Computed values

1. KScCl2F2 [P4/mmm, no. 123]: r2SCAN shifted to the HSE06 gap refractive index in the long-wavelength limit 1.58, optical dielectric constant 2.50, index of refraction at 589 nm 1.60, long-wavelength Δn 0.115, optical anisotropy Δn (589 nm) 0.128, Abbe value 46
2. Bi3Mn2Sb3O14 [R-3m, no. 166]: r2SCAN+U shifted to the HSE06 gap refractive index in the long-wavelength limit 2.19, optical dielectric constant 4.81, index of refraction at 589 nm 2.27, long-wavelength Δn 0.016, optical anisotropy Δn (589 nm) 0.027, Abbe value 18
3. CrVO3 [P1, no. 1]: r2SCAN+U shifted to the HSE06 gap refractive index in the long-wavelength limit 2.33, optical dielectric constant 5.44, index of refraction at 589 nm 2.47, long-wavelength Δn 0.052, optical anisotropy Δn (589 nm) 0.104, E_onset (direct absorption, α = 1/μm) 2.55 eV
4. FrAgGeO3 [C2/m]: r2SCAN shifted to the HSE06 gap refractive index in the long-wavelength limit 1.76, optical dielectric constant 3.10, index of refraction at 589 nm 1.80, long-wavelength Δn 0.111, optical anisotropy Δn (589 nm) 0.135, Abbe value 27
5. SrIn2(P2O7)2 [C2/c, no. 15]: r2SCAN shifted to the HSE06 gap refractive index in the long-wavelength limit 1.64, optical dielectric constant 2.67, index of refraction at 589 nm 1.65, long-wavelength Δn 0.009, optical anisotropy Δn (589 nm) 0.010, Abbe value 72
6. Sr2AlO3F [P4/nmm, no. 129]: r2SCAN shifted to the HSE06 gap refractive index in the long-wavelength limit 1.73, optical dielectric constant 3.00, index of refraction at 589 nm 1.75, long-wavelength Δn 0.018, optical anisotropy Δn (589 nm) 0.019, Abbe value 60
7. AgMg2PuO6 [R3, no. 146]: r2SCAN shifted to the HSE06 gap refractive index in the long-wavelength limit 2.58, optical dielectric constant 6.68, index of refraction at 589 nm 4.23, long-wavelength Δn 0.070, optical anisotropy Δn (589 nm) 0.874, E_onset (direct absorption, α = 1/μm) 2.03 eV
8. Tl2PtBr2Cl4 [I4/mmm, no. 139]: r2SCAN+rVV10 shifted to the HSE06 gap refractive index in the long-wavelength limit 2.24, optical dielectric constant 5.02, index of refraction at 589 nm 2.38, long-wavelength Δn 0.085, optical anisotropy Δn (589 nm) 0.140, E_onset (direct absorption, α = 1/μm) 3.02 eV